Calculations on the hcp Ru (10$\bar{1}$3)[1$\bar{2}$10] symmetrical tilt grain boundary containing Mg (sitting substitutionally on Ru positions, solute excess counted as 2.25 solute atoms per nm²) with DFT (r2SCAN) yield a d$_{min}$(Mg-Ru) of 2.70 angstrom, a Bader charge on the magnesium solute of 1.60 e and a solute-induced expansion normal to the boundary (relative to the clean boundary) of 0.05 angstrom.